Computed values

At the r2SCAN meta-GGA level, TiPtSi(210) (space group Pnma, No. 62) shows a surface energy of 1.89 J m-2.
At the r2SCAN+rVV10 level, CoPtO2 (space group R-3m) shows a Wulff shape elongation of 1.53, a flatness of the Wulff construction of 1, a dominant facet family's share of the equilibrium crystal shape (ECS) area of 71 %, a weighted surface energy γ̄ (Wulff shape) of 2.169 J m-2, a formation energy at a particle size of 5 nm of -0.932 eV atom⁻¹ and a sphericity of the equilibrium crystal shape of 0.88.
According to r2SCAN meta-GGA, CoBe$_{3}$(213) (space group I4/mmm, No. 139) has a surface energy of 2.74 J m-2.
At the r2SCAN meta-GGA level, Ba$_{5}$Ga$_{4}$Se$_{10}$ (space group C2, No. 5) shows a bulk modulus B of 30 GPa.
According to r2SCAN+rVV10, Cd$_{5}$In$_{2}$Se$_{8}$ (space group I-4m2, No. 119) has a density of 5.54 g/cm³, an energy above the convex hull of competing phases of 11 meV per atom and a cohesive energy per atom of 2.95 eV atom⁻¹.
At the r2SCAN+U level, Li$_{6}$Mn$_{15}$O$_{32}$ (space group C2/m, No. 12) shows a calculated E$_{gap}$ of 0.89 eV.
According to r2SCAN meta-GGA, Ba2SiSe4 (space group P21/m) has a mean atomic volume of 30.9 A^3/atom.
At the r2SCAN meta-GGA level, a dilute Bi dopant in AlB2-type titanium diboride shows an E$_{sol}$(Bi) of 7.62 eV, a solution energy of Bi referenced to its chemical potential at saturation of 7.62 eV and a Bi solute misfit volume ΔV of 14.0 Å^3.
According to HSE06 with spin-orbit coupling where it matters, at 300 K, half-Heusler ScNiSb (carriers: electrons) has an electron density-of-states effective mass (HSE06) of 2.09 m_e.
According to r2SCAN+rVV10, CaRhTeO$_{6}$(0001) (space group P312, No. 149) has an electron affinity at the semilocal level of 4.05 eV and a semi-local DFT ionization potential (IP) of 4.25 eV.
At the r2SCAN meta-GGA level, CsAu3Si2 (space group P6/mmm) shows a formation energy from the elements of -0.09 eV atom⁻¹.
At the r2SCAN+rVV10 level, the (111) surface of BaAgTeF (space group P4/nmm) shows a surface energy of 0.68 J m-2.
At the r2SCAN meta-GGA level, Cu$_{7}$Ag (space group Fm-3m, No. 225) shows a mean atomic volume of 12.2 A^3/atom.
At the r2SCAN meta-GGA level, titanium aluminium carbide 312 (space group P6$_{3}$/mmc, No. 194) shows a bulk modulus B of 168 GPa. In the lab, Ti3AlC2 (P63/mmc) shows a bulk modulus of 165 GPa (sound velocities).
According to r2SCAN meta-GGA, PrEu2 (space group I4/mmm) has a formation energy from the elements of 0.01 eV atom⁻¹.
At the HSE06 (on a learned potential's structures, which DFT didn't relax again where its forces were small, with any size correction from that potential's own relaxations, and in HSE06's lattice) level, RbCr3O8 (space group C2/m) shows a HSE06 diffusion barrier for interstitial copper along the most favourable path of 0.428 eV.
At the r2SCAN meta-GGA level, TbPt4Ag (space group Cmmm) (remark: 4f levels left out) shows a calculated E$_{gap}$ of 0.00 eV.
According to r2SCAN meta-GGA, Ni6S5 (space group Cmc21) has a density of 5.50 g/cm³, an energy above the convex hull of competing phases of 68 meV per atom, a cohesive energy per atom of 4.25 eV atom⁻¹ and a density of states at the Fermi energy of 0.49 per eV per atom.
At the HSE06 hybrid DFT level, Rb$_{3}$TaO$_{4}$ (space group Pnma, No. 62) shows a calculated E$_{g}$ (direct) of 5.19 eV.
According to r2SCAN meta-GGA, Os$_{2}$B$_{3}$(10-11) (space group P6$_{3}$/mmc, No. 194) has a surface energy of 2.98 J m-2.
At the r2SCAN meta-GGA level, Li$_{4}$TaO$_{5}$ (space group I4/m, No. 87) shows a largest site-resolved magnetic moment of 0.24 μB, a magnetization of 0.13 T, a modulus of the electron spin polarization P(E$_{F}$) of 100 % and a min(E$_{non}$-FM) − E$_{FM}$ of 8 meV per magnetic atom.
At the r2SCAN meta-GGA level, the (001) surface of Cu3GeS4 (space group I-42m) shows an E$_{vac}$ − E$_{F}$ of 5.66 eV.
At the r2SCAN meta-GGA level, ZrRh$_{2}$Au(111) (space group P4/mmm, No. 123) shows a surface energy of 1.98 J m-2.
According to r2SCAN meta-GGA, Hf$_{5}$Si$_{4}$(110) (space group P4$_{1}$2$_{1}$2, No. 92) has a surface energy of 1.97 J m-2.